DFT results

Q: What does MS2 give for orthorhombic Ag₃Cu₃Sn₂ (#25)?
A: The average DOS within approximately ±0.2 eV of the Fermi level is 0.280 states/eV per atom.

Q: What does PBE+U give for Mn2GeO4 (P212121)?
A: The unit-cell parameter a is 5.131 Å, the b is 6.368 Å and the lattice parameter c is 10.88 Å.

Q: What does DFT (PBEsol) give for orthorhombic Ta₂O₅ (#59) (uniaxially strained by +1.5% along [001])?
A: The strain-induced change in total energy is 3.081 meV atom⁻¹ and the axial stress under uniaxial loading (tensile positive) is 4.737 GPa.

Q: What does DFT (PBE) give for orthorhombic Cs₂Pt₃S₂Se₂ (#42) (-1% (001) biaxial strain)?
A: The computed energy band gap is 1.36 eV.

Task: estimate the DFT (PBE) result for monoclinic MnPtNi₂ (#10).
Answer: V/N 12.9 Å3/atom

Q: What does PET-MAD-S 1.6 (machine-learned potential) give for WSiC2 (P3m1)?
A: The formation energy from the elements is 0.16 eV atom⁻¹.

Task: estimate the PET-OMat-S (machine-learned potential) result for beta-LiAg (#221).
Answer: formation energy from the elements -0.23 eV atom⁻¹

Q: What does r2SCAN meta-GGA give for chalcopyrite CuGaSe2 (I-42d) (at 4 GPa)?
A: The lowest q = 0 optical phonon frequency ν_opt (minus sign if imaginary) is 60.82 cm^-1.

Q: What does PBE0 give for tetragonal Hf₃TiO₈ (#115) (P = 12 GPa)?
A: The computed smallest direct gap is 4.606 eV.

Task: estimate the DFT (PBEsol) result for Fe3Se4 (C2/m) (spins alternating (010) planes).
Answer: average DOS within approximately ±0.4 eV of the Fermi level 0.930 states/eV per atom and total energy with respect to the ferromagnetically initialised solution -0.12 meV per Fe atom

Q: What does r2SCAN+rVV10 give for trigonal MoTiS₃Te (#156)?
A: The average DOS within approximately ±0.2 eV of the Fermi level is 0.481 states/eV per atom and the maximum site-projected spin moment is 0.488 μ_B.

Task: estimate the SevenNet-l3i5 (machine-learned potential) result for Sr2AlTaO6 (P4/mmm).
Answer: V/N 12.4 Å3/atom